Computed values

- Sr3Sc2O6 (space group R-3c), (11-20) surface plane: r2SCAN surface formation energy 1.01 J/m^2
- Pb2Ni3O9 (space group I23), (310) surface: r2SCAN surface formation energy 0.81 J/m^2
- Be3SiB2 (space group Pnma), (100) surface: r2SCAN surface formation energy 1.69 J/m^2
- MnFeB (space group C2/m), (011) surface: r2SCAN surface formation energy 2.44 J/m^2
- ZrCo3 (space group R-3m), (01-18) surface plane: r2SCAN surface formation energy 2.32 J/m^2
- Ta3W (space group P4/mmm), (104) surface: r2SCAN surface formation energy 2.81 J/m^2
- RbPO3 (space group P2_12_12_1), (0 1 1) surface plane: r2SCAN surface formation energy 0.27 J/m^2
- TiO2 (space group C2/c), (1 1 0) surface plane: r2SCAN surface formation energy 0.77 J/m^2 [experimental value: TiO2 (rutile, P42/mnm): mean surface energy = 2.2 J/m² (anhydrous surface)]
- zircon-type HfSiO4, (1 1 0) surface plane: r2SCAN surface formation energy 1.51 J/m^2
- L12 Ni3Ge, (2 1 1) surface plane: r2SCAN surface formation energy 2.12 J/m^2
- Ti3Mo13 (space group Amm2), (0 1 1) surface plane: r2SCAN surface formation energy 3.19 J/m^2
- BaNb5O8 (space group P4/m), (1 0 0) surface plane: r2SCAN surface formation energy 1.07 J/m^2
- CuMnFeO4 (space group P4_122), (1 1 2) surface plane: r2SCAN surface formation energy 1.18 J/m^2
- NaTlBr4 (space group P21/c), (110) surface: r²SCAN+rVV10 surface formation energy 0.15 J/m^2
- HfTa2CoB3 (space group Cmcm), (021) surface: r2SCAN surface formation energy 3.23 J/m^2
- CO2 (space group Pa-3), (111) surface: r²SCAN+rVV10 surface formation energy 0.13 J/m^2